With PBE0-D3(BJ), we obtain for the gas-phase reaction Al(C2H5)2(dmap) → Al(CH3N(CH2)CH2CH(CH3)O)(C2H5) + C2H6 (dmap: 1-dimethylamino-2-propoxide) (remark: not checked against measurements) a ΔH_rxn at 298 K of 95.4 kJ/mol and a reaction entropy ΔS at T = 298 K and p = 1 bar of 154 J/(mol K).